Computed values

Task: estimate the DFT (PBEsol) result for ZnCs4As2 (R-3m) (remark: doubtful).
Answer: direction-averaged optical dielectric constant 5.447 and directionally averaged long-wavelength refractive index 2.334

Task: estimate the r2SCAN meta-GGA result for BiIn2Pt4Ti4Sb (I-4) (under uniaxial strain of +4.5% in the [110] direction, other dimensions fixed) (remark: doubtful).
Answer: direction-averaged optical dielectric constant 21.38 and directionally averaged long-wavelength refractive index 4.624